When gaseous Si(iPr)3 (name: triisopropylsilicon) is calculated with ωB97M-V//ωB97X-D3(BJ), the Si 3p share of the extra electron's orbital in the relaxed anion is 65 %, the Si 3s share of the extra electron's orbital in the relaxed anion is 17 %, the C 2p share of the extra electron's orbital in the relaxed anion is 9 %, the H 1s share of the extra electron's orbital in the relaxed anion is 4 % and the root-mean-square radius of the extra electron's orbital in the relaxed anion is 1.9 Å.
When substitutional Sn on an Ga site near the amorphous Al₂O₃/amorphous InGaZnO₄ interface (6.9 Å from interface 1 on the amorphous InGaZnO₄ side) is calculated with HISS (remark: one site in one model; shallow levels aren't counted), the stable charge across the gap of amorphous InGaZnO4 is 1 e.
We ran HSE06-D3(BJ)//r²SCAN+rVV10 on the etch step (*Ge)2(*GeH)GeF + HF(g) + NH3(g) → (*Ge)(*GeH)GeF2 + *GeH + NH3(g) (HF breaking the Ge-Ge back bond, with NH3 as the proton's relay) on (100) germanium with a 2×1 dimer reconstruction and every dimer atom singly H-terminated (periodic slab with a lateral area of 1.28 nm²) (remark: its k-points omit Γ, so the gap may be too wide; the saddle covers only a later part of the step) and found that its calculated gap of the thin slab with its surface states (at the transition state) is 1.73 eV.
When an In atom (bonded to 5 O and 1 H; to 5 O without the defect; 2.06 Å from the defect) at an O vacancy holding two H (charge +2; as one H on metal and a hydroxyl; the missing O was bonded to 3 In; nearest metals In at 2.0 Å, In at 2.1 Å, In at 2.3 Å, Zn at 3.1 Å and In at 3.2 Å) in non-crystalline InGaZnO₄ is calculated with r2SCAN meta-GGA (remark: such values missed their lab check, which had only other elements; a learned potential made the glass), the quadrupole coupling C_Q of ¹¹⁵In is -176 MHz and the field-gradient asymmetry η is 0.23.
When the Langmuir–Hinshelwood step Rh(CH₂CHCH₂)* + H* → Rh* + CH₃CHCH₂* on the Al/Rh-terminated (110) face of RhAl is calculated with harmonic transition-state theory on rev-vdW-DF2 (remark: this method missed its lab check on barriers; the saddle is only one stage's, and another may be higher; DFT didn't follow the whole path), the log10 of the forward rate constant in s⁻¹ (200 °C, per site at unit coverages) is 4.2, the log10 of the forward rate constant in s⁻¹ (300 °C, per site at unit coverages) is 5.7, the log10 of the forward rate constant in s⁻¹ (400 °C, per site at unit coverages) is 6.8 and the log10 of the backward rate constant in s⁻¹ (300 °C, per site at unit coverages) is 10.1.
We ran ωB97M-V//r²SCAN+rVV10 on the etch step *Al + *OH + HBr(g) → *Al-Br + H2O(g) (HBr turning OH into H2O) on amorphous Al₂O₃ (7.2 OH/nm²) (lateral cell area of 1.11 nm²) (remark: not checked against measurements; a higher saddle may lie on the way; a lower path may exist; one patch of a glass that a learned potential made; other bonds change too; the saddle covers only a later part of the step; the saddle covers only part of the step; the surface is metastable, as it has a lower form) and found that its reverse barrier (from the adsorbed products) is 0.12 eV.
We ran transition-state theory on optB88-vdW//r²SCAN+rVV10 on the reaction HfCp2Cl2 → C10H9Cl2Hf* + H* (by C-H scission; HfCp2Cl2 = dichlorobis(cyclopentadienyl)hafnium) at a full inhibitor layer of acetylacetone (enol) (bound by Hacac → C5H7O2* + ½ H2; 2.5 per nm²), less one molecule per cell, on clean (0001) surface of ruthenium (1.57 nm² surface unit cell, gas-phase pressure of 10 Pa) (remark: not checked against measurements; with estimated vibrations) and found that its Arrhenius activation energy of the reaction from the adsorbed state (250 °C) is 1.00 eV, its log10 of the rate constant of the reaction from the adsorbed state in s⁻¹ (250 °C) is 3.5, its log10 of the reverse rate constant in s⁻¹ (250 °C) is 10.1 and its log10 of the reaction probability per collision (250 °C) is -3.4.
We ran harmonic transition-state theory on optB88-vdW//rev-vdW-DF2 on SiH₃SiH₂(ads) → SiH₃(ads) + SiH₂(ads) on Cu(111) (remark: the same calculation in rev-vdW-DF2 missed its lab check on barriers) and found that its log10 of the forward rate constant in s⁻¹ (200 °C) is 11.4, its log10 of the forward rate constant in s⁻¹ (300 °C) is 11.7, its log10 of the forward rate constant in s⁻¹ (400 °C) is 11.9 and its log10 of the backward rate constant in s⁻¹ (300 °C, per site at unit coverages) is 11.2.